## elementary step BHBr* + * → BBr* + H* on Mo(321)
optB88-vdW//rev-vdW-DF2 results
remark: not checked against measurements
reaction energy (each species adsorbed separately): -0.69 eV

## reaction Si(CH3)(OC(CH3)(CHC(CH3)(O)))* → acac* + SiCH3* on Ru(0001), acac: acetylacetonate
RPBE//rev-vdW-DF2 results
remark: not checked against measurements
reaction energy (each species adsorbed separately): -0.18 eV